## CaMnAsH (space group R-3m)
r2SCAN results
average volume per atom: 18.8 A^3/atom

## Ba3PbO4 (space group R3m)
r2SCAN+rVV10 results
average volume per atom: 20.3 A^3/atom

## HfTaHg5Te (space group P4/nmm)
r2SCAN+rVV10 results
average volume per atom: 24.5 A^3/atom

## ZnHfF6 (space group R-3)
r2SCAN results
average volume per atom: 14.5 A^3/atom